When the reaction Ge-O + HF → Ge-F + H-O of one molecule with one Ge-O bond in GeO$_2$ glass (attack on the Ge of an GeO4 unit at one 1.73 Å bond chosen for a low saddle point, leaving O shared by 2 Ge with a bridging angle of 130°) is calculated with transition-state theory on r2SCAN+rVV10 (remark: not checked against measurements; a learned potential made the glass; other bonds change too; may be several orders of magnitude too high; rough, as the saddle's unstable mode wasn't resolved; the attacked bond doesn't fully break; no tunnelling or back reaction), the log₁₀ k (k in s⁻¹, from the reactant complex, 25 °C) is 6.3 and the log₁₀ of the pseudo-first-order rate constant per bond in s⁻¹, in equilibrium with gas at 1 bar and 25 °C is 6.3.